Computed values

monoclinic K15BaO(CN2)7(OH) [#8] was studied in r²SCAN+rVV10, where its self-trapped hole (STH) binding energy equals 0.74 eV and its hole polaron level above the VBM equals 1.52 eV.
Within DFT (r2SCAN), Li3MgNbO5 [P-1] is found to have a formation energy of -2.69 eV/atom.
Within DFT (PBEsol), a (010)-oriented orthorhombic Zr6CuAu2 surface [#69] is found to have a work function of 4.00 eV.
Within DFT (r2SCAN), monoclinic LiMgScNb6O11 [#11] is found to have a V/N of 12.0 Å³/atom.
rhombohedral Zr7Rh3B16 [#166] was studied in DFT (r2SCAN), where its ρ_calc equals 6.82 g/cm3, its energy relative to the most stable decomposition products equals 48 meV/atom, its cohesive energy of the solid equals 6.86 eV/atom and its DOS at the Fermi level equals 0.23 per eV per atom.
Within DFT (r2SCAN), a (0001)-oriented rhombohedral Mg3Hf5O13 surface [#148] is found to have a surface energy γ of 1.28 J m-2.
a (116)-oriented tetragonal Y2Zn4HfO4S5 surface [#115] was studied in DFT (r2SCAN), where its surface energy γ equals 0.93 J m-2.
Within DFT (r2SCAN), orthorhombic BaNb2O4 [#35] is found to have an incompressibility of 154 GPa.
monoclinic Na4LiCu5O6F2 [#11] was studied in DFT (r2SCAN) (remark: the magnetic order is undecided), where its magnetization M equals 0.00 μB/atom.
Within the study of a defect (r²SCAN+rVV10, along one configuration coordinate), the point defect B_C in orthorhombic C3F4 [#60] is found to have a defect electron-phonon coupling strength (Huang-Rhys S) of 9.6 and an acceptor-related photoluminescence bandwidth (room temperature) of 0.74 eV.
Within DFT (r2SCAN), trigonal Nb2Ag2Hg7Pb5S4 [#156] is found to have a ρ_calc of 10.16 g/cm3, a cohesive energy of the solid of 2.74 eV/atom and a DOS at the Fermi level of 0.402 per eV per atom.
Within DFT (r2SCAN), Ti2SnN [Cmcm] is found to have a V/N of 16.2 Å³/atom.
Within DFT (r2SCAN), tetragonal SrB2C2 [#127] is found to have a formation energy of -0.36 eV/atom.
a (110)-oriented tetragonal RePt4 surface [#87] was studied in DFT (r2SCAN), where its work function equals 5.17 eV.
Within r²SCAN+rVV10, Nd2ThAs3 [Immm] is found to have a ρ_calc of 7.63 g/cm3, an energy relative to the most stable decomposition products of -2 meV/atom and a DOS at the Fermi level of 0.29 per eV per atom.
Within DFT (r2SCAN), monoclinic Zn2Ga2S5 [#5] is found to have a ρ_calc of 3.85 g/cm3 and a cohesive energy of the solid of 3.47 eV/atom.
Within DFT (r2SCAN), a (011)-oriented orthorhombic NiGa2 surface [#71] (no spin) is found to have a work function of 4.30 eV.
Measurements on CuGeO3 (Pmma) find a density of 5.11 g/cm³. Within r²SCAN+U+rVV10, CuGeO3 [C2/m] is found to have a ρ_calc of 4.96 g/cm3 and an energy relative to the most stable decomposition products of 67 meV/atom.
Ba3MgAu5 [Pmmn] was studied in DFT (r2SCAN), where its V/N equals 28.9 Å³/atom.
The point defect H_i in triclinic Mg3Ti2O7 [#2] was studied in the study of a defect in HSE06 (with r²SCAN's lattice and size correction), where its HSE06 donor level of Hi below the conduction band minimum equals 0.85 eV, its defect acceptor charge transition level (CTL) relative to EV from the HSE06 hybrid functional equals 4.79 eV, its distance of the deepest charge transition level from the closer band edge, calculated with HSE06 equals 0.85 eV and its HSE06 formation energy of H_i⁺ at the VBM (H2 gas reference) equals -2.44 eV.
As measured, CdS (hexagonal, P63mc) has a formation enthalpy of -161.9 kJ/mol. tetragonal CdS (cadmium sulfide) [#136] was studied in r²SCAN+rVV10, where its formation energy equals -0.74 eV/atom.
orthorhombic TaMoCN [#25] was studied in DFT (r2SCAN), where its formation energy equals -0.74 eV/atom.
Ho5Mn2O12 [C2/m] was studied in r²SCAN+U (remark: 4f moments left out), where its magnetization M equals 0.26 μB/atom.
Within the study of adsorption in HSE06 (starting from r²SCAN+rVV10's structures), a (11-20)-oriented trigonal Li2ThI6 surface [#163] (slab: large) is found to have a ΔE_ads(CO) at the HSE06 level of -0.25 eV.
Cu24Al7Sb [Amm2] was studied in DFT (r2SCAN), where its V/N equals 12.4 Å³/atom.
Within r²SCAN+rVV10, orthorhombic BaLuGaO2S2 [#62] is found to have a V/N of 20.5 Å³/atom.
a (210)-oriented cubic SrLaAlTiO6 surface [#216] was studied in DFT (r2SCAN), where its surface energy γ equals 1.71 J m-2.
Within DFT (r2SCAN), orthorhombic Cd16Zn16OTe31 [#35] is found to have a formation energy of -0.56 eV/atom.
Within DFT (r2SCAN), trigonal CoNi8Cu6 [#164] is found to have a modulus of elasticity in shear of 83 GPa and a Young's modulus (Y) of 219 GPa.
rhombohedral KHf2TiN4 [#166] was studied in DFT (r2SCAN), where its weighted surface energy γ̄ (Wulff shape) equals 0.94 J m-2, its area fraction of the dominant facet family in the Wulff shape equals 65 %, its flatness of the crystal's equilibrium form equals 1.81, its equilibrium crystal shape (ECS) elongation equals 1, its sphericity of the equilibrium crystal shape equals 0.80 and its E_f of a 5 nm nanoparticle equals -1.503 eV/atom.
tetragonal KSc3Zr2Os2Ir2Au2 [#123] was studied in DFT (PBEsol), where its incompressibility equals 110 GPa.
tetragonal Sr15Ti16N32 [#99] was studied in DFT (r2SCAN), where its ρ_calc equals 4.52 g/cm3, its energy relative to the most stable decomposition products equals 59 meV/atom, its cohesive energy of the solid equals 5.58 eV/atom and its DOS at the Fermi level equals 0.27 per eV per atom.